Computed values

Within optB88-vdW, SrRhBi (P21/m) (remark: doubtful: it includes the strain energy of another functional's geometry) is found to have a ΔE_f of -0.6 eV/atom.

Within HSE06+D3, a free-standing 2D crystal of TiSn₄Se₁₀ (No. 12) (1 layer) is found to have a cleavage energy E_cl of 0.2 J/m2.

Within DFT-HSE06, a neutral Hg vacancy (V_{Hg}) (site 1 of 4) in Hg₂ZnSTe₂ (No. 8) (36-atom cell) is found to have a calculated maximum gap around the Fermi energy of 0.227 eV and a calculated E_gap (HOMO-LUMO) of 0.000 eV.

A Bi-for-Se substitution (Bi_{Se}) in BeAg₂GeSe₄ (No. 82) (1 in 16) was studied in AM05 (remark: doubtful: it includes the strain energy of another functional's geometry), where its substitution energy equals 2.0 eV.

An Al-for-Si substitution (Al_{Si}) in IrPtSi₄ (No. 70) (1 in 16) was studied in SevenNet-l3i5 (machine-learned potential) (remark: doubtful: it relaxed to a cell whose proportions differ from the given one's by over 8%), where its substitution energy equals -0.8 eV.

A neutral H interstitial defect (Hᵢ) in SnClBr (No. 62) (24-atom cell, from the pure elements) was studied in MACE-MPA-0 (machine-learned potential) (remark: doubtful: it includes the strain energy of another functional's geometry), where its formation energy equals 1.1 eV.

Within WC, a neutral Sc-on-Zn antisite (Sc_{Zn}) in Sc₂NiZn₃ (No. 166) (24-atom cell, from the pure elements) (remark: doubtful: it includes the strain energy of another functional's geometry) is found to have a formation energy of 0.6 eV.

A neutral Sc-on-In antisite (Sc_{In}) in ScIn (No. 123) (32-atom cell) was studied in TM, where its DOS near E_F (about ±0.4 eV) equals 0.935 states/eV per atom.

NpTe (Fm-3m) was studied in DFT-PBEsol, where its DOS near E_F (about ±0.4 eV) equals 3.428 states/eV per atom, its spin polarization around the Fermi energy equals 87.02 % and its largest atomic spin magnetic moment equals 3.877 μB.

Fe₅Co₃PtNi(110) surface (No. 99) (5.8 Å film) was studied in DFT-PBEsol, where its DOS near E_F (about ±0.2 eV) equals 0.804 states/eV per atom, its spin polarization around the Fermi energy equals -57.79 % and its largest atomic spin magnetic moment equals 3.094 μB.

A neutral Nb vacancy (site 5 of 5) in Nb14ZnSn (P4/mmm) (32-atom cell) was studied in HSE12s, where its DOS near E_F (about ±0.4 eV) equals 0.878 states/eV per atom.

A neutral Sc interstitial (Scᵢ) in ScFeSi (No. 129) (24-atom cell, from the pure elements) was studied in DFT-r2SCAN, where its formation energy equals 2.7 eV.